gaseous SnCl3, name: tin trichloride by ωB97M-V//ωB97X-D3(BJ) => Cl 3p share of the extra electron's orbital in the relaxed anion 45 %, Sn 5s share of the extra electron's orbital in the relaxed anion 31 %, Sn 5p share of the extra electron's orbital in the relaxed anion 21 %, root-mean-square radius of the extra electron's orbital in the relaxed anion 2.2 Å
hydrogenated a-SiCN containing 21 atom % H (Si46N32C26H28 supercell), one CH4 molecule, lowest-energy site in one cell, centered 2.19 Å from the nearest atom of the pristine glass, shortest H–H contact 2.01 Å by r2SCAN+rVV10 (remark: not checked against measurements; the glass is a bond-switching model; for the intact gas, which may also react with the glass) => solution energy (from the free gas, negative if bound) -0.39 eV, zero-point correction to the solution energy 0.05 eV
Si2N2O (Cmc21), antisite N on the O sublattice, lowest-energy configuration for each charge state by r²SCAN (remark: the supercell may bias an open shell's anisotropy; not checked against measurements) => lowest principal value of the elastic dipole (positive if it expands the crystal) (charge +1, Fermi level at the valence band top) -0.2 eV, middle principal value of the elastic dipole (positive if it expands the crystal) (charge +1, Fermi level at the valence band top) 1.1 eV, highest principal value of the elastic dipole (positive if it expands the crystal) (charge +1, Fermi level at the valence band top) 2.1 eV
wurtzite GaN (P63mc), substitutional Ag on the Ga site, q = -2, w/o free-carrier scattering, directional avg. by r2SCAN + T-matrix and Boltzmann transport (remark: this method missed its lab check on dopants that give free carriers; the defect's scattering is probably a little low) => lattice thermal conductivity at 300 K (1e17 defects/cm³) 239 W/(m K), lattice thermal conductivity at 300 K (1e18 defects/cm³) 229 W/(m K), lattice thermal conductivity at 300 K (1e19 defects/cm³) 184 W/(m K), lattice thermal conductivity at 300 K (1e20 defects/cm³) 91.3 W/(m K), lattice thermal conductivity at 300 K (1e21 defects/cm³) 31.9 W/(m K)